Calculated properties

| Formula | Case | Functional | Remark | Result |
|---|---|---|---|---|
| Re substituting for Mo at the Σ5 (310)[001] symmetric tilt grain boundary in bcc Mo | GB doped with 1 Re per 0.31 nm², tension along z (GB normal) at 0 K, εxx = εyy = 0, 52-site bicrystal, min. width 5.2 Å, inter-GB distance 13 Å, εzz referred to the undoped bicrystal length, σzz > 0 for tension | RPBE | not fully relaxed | stress along the loading direction at 18% strain 16.1 GPa |
| Cd substituting for Al at the Σ9 (221)[1-10] symmetric tilt grain boundary in fcc Al | GB doped with 1 Cd per 0.48 nm², tension along z (GB normal) at 0 K, εxx = εyy = 0, 80-site bicrystal, min. width 5.6 Å, inter-GB distance 14 Å, εzz referred to the undoped bicrystal length, σzz > 0 for tension | r²SCAN | not fully relaxed | stress along the loading direction at 21% strain 6.1 GPa |
| interstitial B at the Σ5 (210)[001] symmetric tilt grain boundary in CsCl-type NiAl | one B atom per 0.37 nm² of boundary, pulled along its normal at 0 K with the lateral lattice held, 88-site bicrystal 5.7 Å across at its narrowest with boundaries 14 Å apart, strain counted from the clean bicrystal's length, tension positive | r²SCAN | - | stress along the loading direction at 0% strain -2.0 GPa; stress along the loading direction at 3% strain 5.3 GPa; stress along the loading direction at 6% strain 10.6 GPa; stress along the loading direction at 9% strain 15.1 GPa; stress along the loading direction at 12% strain 18.5 GPa; stress along the loading direction at 12.75% strain 19.0 GPa |
| fcc Cu Σ5(310)[001] symmetric tilt grain boundary with substitutional Al | GB doped with 1 Al per 0.20 nm², tension along z (GB normal) at 0 K, εxx = εyy = 0, 40-site bicrystal, min. width 3.6 Å, inter-GB distance 12 Å, εzz referred to the undoped bicrystal length, σzz > 0 for tension | RPBE | - | stress along the loading direction at 15.75% strain 13.0 GPa |
| Bi_Au at the Σ7 (321)[-111] STGB in fcc Au | GB doped with 1 Bi per 0.32 nm², tension along z (GB normal) at 0 K, εxx = εyy = 0, 44-site bicrystal, min. width 5.1 Å, inter-GB distance 12 Å, εzz referred to the undoped bicrystal length, σzz > 0 for tension | RPBE | not fully relaxed | stress along the loading direction at 12% strain 3.3 GPa; stress along the loading direction at 18% strain 3.5 GPa |